## alpha-Al2O3 [R-3c], Cr on Al's site, charge 0, spin 3/2, about C3 symmetry, nucleus: Al with 6 O at 1.85 to 1.97 Å, 2.8 Å from the atom with the most spin, mean of 3 alike
DD-PBE0 on HSE06 geometries results
aluminum-27 nuclear quadrupole coupling eQV_zz/h: 1.65 MHz
integrated spin magnetization in the atom's Voronoi volume: 0.002 electrons

## amorphous SiO2 with 4.1 OH per nm², reaction O-H* + InCp → O-In* + CpH (InCp = (cyclopentadienyl)indium) at a full inhibitor layer of (dimethylamino)trimethylsilane (bound by SiMe3(NMe2) + H* → SiC3H9* + C2H7N; 2.8 per nm²), less one molecule per cell,, 1.45 nm² cell, gas at 10 Pa
transition-state theory on r²SCAN+rVV10 results
remark: not checked against measurements; one patch of a glass that a learned potential made; the slab has a lower form; with estimated vibrations
decadic logarithm of the rate constant for release of the gaseous product from the surface in s⁻¹ at 250 °C: 12.1
lg of the reactive collision probability at the surface at 250 °C: -6.2

## Σ3 (110) twist grain boundary in fcc Cu
r²SCAN results
remark: a lower structure may exist
radius of the largest interstitial hole, to the nearest nucleus: 1.78 angstrom

## gaseous AlMe(nPr)⁻, singlet, anion of: methyl(propyl)aluminium
ωB97X-D3(BJ) results
zero point energy (ZPE): 3.429 eV

## the gas-phase reaction MoO2Br2 + SiH3OH → MoO(OSiH3)(OH)Br2, second reactant: a molecular model of a lone silanol, in its smallest model; surface modeled: silica
ωB97M-V//ωB97X-D3(BJ) results
remark: not checked against measurements
ΔH_rxn at 298 K: -17.0 kJ mol⁻¹
Gibbs free energy of reaction at 100 °C and 1 bar: 43.8 kJ mol⁻¹
Gibbs free energy of reaction at 200 °C and 1 bar: 60.7 kJ mol⁻¹
Gibbs free energy of reaction at 300 °C and 1 bar: 77.4 kJ mol⁻¹
Gibbs free energy of reaction at 400 °C and 1 bar: 94.0 kJ mol⁻¹

## Si at the (10-13)[1-210] symmetric tilt grain boundary in hcp Ru, 1.5 solute atoms per nm²
r²SCAN results
remark: this method missed its lab check
strongest-binding-site segregation energy, relative to the most stable site in bulk Ru (negative if bound): -0.70 eV

## Co [P63/mmc], O diffusing interstitially, ferromagnetic, in the slowest direction, nearly isotropic
PBEsol + harmonic transition-state theory on rescaled RPBE geometries and vibrations results
remark: the same calculation in RPBE missed its lab check on diffusivities
base-10 logarithm of the diffusivity D (m²/s) at 100 °C: -20.1
base-10 logarithm of the diffusivity D (m²/s) at 400 °C: -14.0
base-10 logarithm of the diffusivity D (m²/s) at 800 °C: -11.3
diffusion activation energy Q (from the slope of the Arrhenius plot at 400 °C): 1.00 eV
log10 D0 (D0 in m²/s, T = 400 °C): -6.5

## InP(100)-(2×2), ending in P dimers with one H each, etch step *PH + HI(g) → I (on 1 P) + *PH-H (HI splitting its H-I bond), 1.39 nm² cell
HSE06-D3(BJ)//r²SCAN+rVV10 results
remark: not checked against measurements; other bonds change too
relative energy of the most energetically favourable product found for the same dissociation (separated reactants taken as zero, bonding possibly unlike that in the equation): -1.42 eV

## monoclinic P21/c Hf0.5Zr0.5O2 doped with 6.25% Ti on the cation sites, clamped to the polar phase's (001) plane at +1% biaxial strain, in its own lowest orientation, one quasi-random Hf15Zr15Ti2O64 cell
r²SCAN+rVV10 results
mass density: 7.772 g/cm3
effective polar phonon wavenumber: 330 cm⁻¹

## outward diffusion of N at the Si-terminated TaSi2(10-12) surface, 1.0 N atoms/nm², from its most stable site up to 2.15 Å deep to that on the surface
BEEF-vdW + harmonic transition-state theory on rescaled rev-vdW-DF2 geometries and vibrations results
remark: not checked against measurements
common logarithm of the first-order rate constant (s⁻¹) at 200 °C: 8.4
common logarithm of the first-order rate constant (s⁻¹) at 300 °C: 9.2
common logarithm of the first-order rate constant (s⁻¹) at 400 °C: 9.8

## IrF6* on CH3-precovered Ir(111), 5.8 CH3 nm⁻², 1.03 nm² cell
rev-vdW-DF2 results
q_ads (Bader): -1.32 e
change in surface work function after adsorption: 1.76 eV
top harmonic vibrational frequency of the adsorbed species: 622 cm⁻¹

## ZnEt2 adsorbed on bare Ge(100), with buckled dimers (p(2×2)), coverage 0.78 per nm², reacted: split into ZnC2H5 (on Ge) and C2H5 (on Ge), 1 Zn-C bond opened
r²SCAN+rVV10 results
remark: this method missed its lab check; other products may be lower
reactive chemisorption energy, gas-phase reference (negative = exothermic): -2.41 eV

## zinc- and zirconium-codoped wurtzite Al0.75Sc0.25N, with 8.33% and 8.33% of cation sites occupied, respectively, stress-free, one quasi-random Al28Sc12Zr4Zn4N48 cell, single domain
DFT-LDA results
remark: not checked against measurements
elastic constant C11: 295 GPa
elastic constant C12: 156 GPa
elastic constant C13: 140 GPa
elastic constant C33: 184 GPa
elastic constant C44: 92 GPa

## gas-phase dissociation GeMeBr2⁺ → GeBr2 + CH3⁺
ωB97M-V//ωB97X-D3(BJ) results
remark: not checked against measurements
ΔE_diss(0 K): 3.54 eV

## trivalent Si center back-bonded to two N atoms and one O atom near the Si(001)/Si4O5N2 interface, 4.1 Å into the amorphous Si4O5N2 from interface 1, total charge 0, reaction: Si-F + H2O → Si-OH + HF
HSE06 + transition-state theory with a kT/h prefactor results
remark: one path at one site in one model; an end point may not be fully relaxed; the products have a lower arrangement; not checked against measurements
log10(k_rev/s⁻¹) with zero-point energy correction at 125 °C: 3.3
log10(k_rev/s⁻¹) with zero-point energy correction at 400 °C: 7.4

## diamond cubic Si, Y on a lattice site (Y_Si), charge 0, spin 1/2, about C1 symmetry, nucleus: Si with 4 Si at 2.36 to 2.37 Å, 3.07 Å from the atom with the most spin, mean of 2 alike
DD-PBE0 on HSE06 geometries results
remark: sensitive to the k-mesh; the isotropic part lacks core polarization
²⁹Si isotropic hf coupling (Axx + Ayy + Azz)/3: -27.1 MHz
b(²⁹Si) (A∥ = a + 2b): -1.32 MHz